Compound, System, Functional, Remark, Result
Hf at the Σ7 symmetric tilt grain boundary with [0001] tilt axis and (213̄0) boundary plane in hcp Ru, one solute per 0.61 nm² of boundary area, r2SCAN meta-GGA, not checked against measurements; the host has moments that may be an artifact, "surface segregation energy from a substitutional site in bulk Ru, solute at its most stable site on either fracture surface (negative if bound) -1.59 eV"
chromium at the coincidence-lattice interface of ruthenium (0001) with the titanium-terminated (111) face of TiN, "1.01 nm² of interface per solute atom, surface cell ratio 16:13, relative rotation 13.9°, residual TiN strain 0.3% / 0.3%", r2SCAN meta-GGA, "not checked against measurements; an idealized interface, with no sites tried inside the TiN; the conductor would break within itself first", "ΔE_seg^s, bulk Ru substitutional site → TiN fracture surface (negative if segregation is favored) 0.45 eV"
V at the coincidence interface of Ru(0001) with β-Si3N4(0001), "one solute atom per 1.58 nm², matched at 25:3 surface cells, rotated by 30°, Si3N4 strained by 2.6% and 2.6%", r2SCAN meta-GGA, "not checked against measurements; an idealized interface, with no sites tried inside the Si3N4; the fracture surfaces are metastable", "ΔE_seg^s, bulk Ru substitutional site → Ru fracture surface (negative if segregation is favored) -0.59 eV"